First-principles data

Q: What does vdW-DF3-opt2 give for VAlO4 in P2/c?
A: The theoretical direct gap Eg,dir is 1.536 eV.

Task: estimate the DFT-LDA result for Na3LiSr2O4 in Cm (+2% biaxial strain in the (100) plane, other dimensions held).
Answer: theoretical direct gap Eg,dir 2.643 eV